{"formula": "Ti3Co", "sg": "Immm", "xc": "GGA-PBEsol", "lowest optical phonon frequency at Γ (imaginary shown as negative) [cm-1]": 146.2}